Calculated properties

Formula	Case	Method	Remark	Reaction energy (each species adsorbed separately) [eV]
reaction Al(hfac)(CH3)2* → Al(hfac)(CH3)* + CH3* on Rh(100)	hfac: hexafluoroacetylacetonate	optB88-vdW//rev-vdW-DF2	this method puts whole depositions too far uphill	-0.70